Calculated properties

Interstitial Al in monoclinic ZrO2 (P21/c) (in the growth that favours it most) was studied in r²SCAN with HSE06 band edges (remark: further charges may be stable), where its formation energy with Fermi level at valence band top (charge +3) equals -8.88 eV, its formation energy with Fermi level at valence band top (charge +2) equals -4.69 eV and its formation energy with Fermi level at valence band top (charge +1) equals -0.27 eV.
Within r²SCAN+rVV10 with HSE06 band edges, antisite germanium on the sulfur sublattice in β-germanium disulfide (4e site (0.33, 0.03, 0.8)) is found to have a unpaired electrons (charge +2) of 0.00, a unpaired electrons (charge 0) of 0.00, a unpaired electrons (charge -1) of 1 and a unpaired electrons (charge -2) of 0.00.
Within r²SCAN+U, the (100) surface plane of α-ferric oxyhydroxide (terminated by O over H, from the bulk band edges) is found to have an electron affinity of 4.46 eV.
NaVO2(IO3)2·H2O (P2_1, no. 4) was studied in r²SCAN+rVV10, where its nearest neighbours (H–O) equals 0.98 Å, its nearest neighbours (V–O) equals 1.61 Å, its nearest neighbours (I–O) equals 1.79 Å and its nearest neighbours (Na–O) equals 2.34 Å.